monoclinic Hf0.5Zr0.5O2 (P21/c) containing P substituents at 12.5% of cation sites, with charge neutrality kept by cation vacancies at 3.12% of cation sites, 0 GPa, Zr14Hf13P4O64 quasirandom supercell, single configuration / LDA (remark: not checked against measurements) / shortest axis of the pseudocubic unit cell: 5.038 angstrom / intermediate edge length of the pseudocubic cell: 5.072 angstrom / longest pseudocubic lattice parameter: 5.272 angstrom